1. NaNO3 (#155), nitrogen-site silicon (Si_N), 1 out of 9: PBE+D3 total spin moment m_s of the cell 0.962 μB, maximum atom-resolved spin moment 0.193 μB
2. Sn2SiGe3 (Cm): DFT (PBEsol) (remark: without LO-TO splitting) highest-frequency Γ mode without LO–TO splitting 369 cm-1
3. MgZrN2 (10-10) (#166), thickness t = 4.7 Å: DFT (PBE) average nearest-neighbor distance 2.052 angstrom, slab thickness d between the centres of the outermost atoms 5.012 angstrom, closest atom–atom distance 1.994 angstrom
4. Al5As4Sb (I-4), Si substituting for Sb, 1 in 4: DFT (PBEsol) (remark: doubtful: it includes the strain energy of another functional's geometry) substitution energy E_sub 1.3 eV
5. zincblende CdO (110), thickness t = 10.7 Å: DFT (PBEsol) calculated energy band gap 0.4 eV [measured: bulk CdO (phase not stated): band gap = 0.84 eV (100 K, indirect, thermoreflectance)]
6. PdNiSi2 (#59): DFT (PBEsol) atomic volume 13 Å^3/atom
7. MgZnCd4O6 (#5): revPBE+D3(BJ) hole conductivity effective mass (directional harmonic mean) 0.269 m_e
8. C40 TaSi2 (0001) (#181), thickness t = 4.4 Å: DFT (PBE) vacuum work function 4.3 eV [measured: TaSi2 (P6222): work function = 4.71 eV (298 K)]
9. Sn2GeSi (110) (#12), hydrogen-terminated film, 18.3 Å thick: r2SCAN meta-GGA E_vac − E_CBM 4.2 eV
10. Y2ScAl3N6 (#47): PET-OMat-S (machine-learned potential) atomic volume 12 Å^3/atom
11. In2GaAlAs3P (#8): DFT (PBEsol) closest atom–atom distance 2.363 angstrom
12. CrGaO3 (#161), neutral gallium-on-chromium antisite defect (Ga_Cr), calculated in a cell of 40 atoms: LDA+U total spin moment m_s of the cell 21 μB, maximum atom-resolved spin moment 2.850 μB
13. CaZn2Si2 (#44): DFT (PBE) atomic volume 18 Å^3/atom
14. GaBSb2 (11-20) (#160), thickness t = 4.1 Å: DFT (PBE) E_vac − E_CBM 4.1 eV
15. BN (#187), neutral interstitial nitrogen (N_i), calculated in a cell of 48 atoms: rSCAN total spin moment m_s of the cell 1 μB, maximum atom-resolved spin moment 0.156 μB
16. GaAlSb2 (010) (#26), thickness t = 22.5 Å: HSE06@PBE calculated direct band gap 1.215 eV